Li2CdGeSe4 [Pmn2_1, No. 31] by r²SCAN+rVV10 → volume 24.3 Å³ per atom
Na2LuBiTe4 [Imma, No. 74], (001) surface by r²SCAN+rVV10 → surface energy 0.42 J/m²
ordered AlSb0.75As0.25 [I-42m, No. 121] by r²SCAN+rVV10 → shear modulus 35 GPa, Young's modulus 88 GPa
Tl6HgMoP8O16F16 [C2/m, No. 12], (101) surface by r²SCAN+rVV10 → surface energy 1.13 J/m²
Rb2Mg2SbAs [P4mm, No. 99] by DFT-HSE06 → calculated band gap 1.61 eV
Gd7AlV8O32 [Fmm2, No. 42] by DFT-HSE06 → density 5.32 g/cm³, energy above competing phases 50 meV/atom
Na2Li2Sr2CaSi2N6 [Cm, No. 8] by DFT-r2SCAN → shear modulus 42 GPa, Young's modulus 107 GPa
HoY3Ti4O14 [C2/c, No. 15], ion: O, by: vacancy, directions: 3 by r²SCAN (on a learned potential's structures, which DFT didn't relax again where its forces were small, with any size correction from that potential's own relaxations) (remark: here with no correction for the supercell's size) → migration barrier for O by vacancies in all three directions 0.42 eV
Rb2CdO2 [P-62m, No. 189] by DFT-r2SCAN → volume 24.4 Å³ per atom
ordered Ba1.5Sr0.5C3 [P-1, No. 2] by r²SCAN+rVV10 → formation energy -0.15 eV per atom
Sc4TlPbB6 [P3m1, No. 156] by DFT-r2SCAN → magnetic moment 0.00 μB per atom
MgIn2Se2S2 [R-3m, No. 166] by r²SCAN+rVV10 → formation energy -0.99 eV per atom
NaSn2Sb2 [R3m] by r²SCAN+rVV10 → density 5.47 g/cm³, energy above competing phases 42 meV/atom, cohesive energy 2.89 eV/atom, states at Fermi level 0.40 per eV per atom
Tl4MnRu3O14 [R-3m, No. 166] by DFT-r2SCAN → bulk modulus 172 GPa
Ga2GeO5 [Pnma, No. 62] by DFT-r2SCAN → shear modulus 64 GPa, Young's modulus 167 GPa
ordered Hg0.8Zn0.2Te [R3m, No. 160] by r²SCAN+rVV10 → shear modulus 15 GPa, Young's modulus 39 GPa